Within GGA-PBEsol, cubic Cu$_{8}$TiTe$_{4}$I$_{4}$ (F$\bar{4}$3m, cubic) is found to have a net moment of 0.00 μB per atom.